{"formula": "Ia-3 In2O3 with 9.5×10²⁰ Mn atoms/cm³ occupying 3.12% of the In positions", "case": "ordered array of neutral impurities, 6 nearest-neighbor O, pure host's r2SCAN lattice, local symmetry 2, spin-orbit coupling neglected", "xc": "r²SCAN", "remark": "not checked against measurements; another form is close in energy, and other methods may prefer it", "centroid of the minority-spin Mn d resonance in the conduction band, measured from the valence band maximum [eV]": 4.45, "bottom of the minority-spin Mn d level in the conduction band above the valence band edge [eV]": 3.98, "top of the minority-spin Mn d level in the conduction band above the valence band edge [eV]": 5.14, "electron occupancy of the spin-down (minority) Mn d level in the conduction band [%]": 0.0, "Mn-projected weight of the minority-spin Mn d level within the conduction band [%]": 70}